DFT results

Calculations on Au2 Mg1 Y1 (P4/mmm, #123) with OFR2 yield a computed band gap of 0.0 eV.